Crystal; Case; Theory; Remark; Mean length of the stretching bonds [Å]
(101)-oriented alpha-cristobalite SiO2 with 4.9 Q3 Si-OH surface sites per nm²; "band of the Ru-C stretch of CH2 bonded to C and Ru (mixed with the skeletal bend at C bonded to three C and Ru; 2 modes per cell) at the reacting site after the step O-H* + Ru(EtCp)(dmpd) → O-Ru(dmpd)* + EtCpH (dmpd = 2,4-dimethylpentadienyl), computational cell 1.6 nm² in area"; GGA-PBEsol; the product may have lower forms; 2.088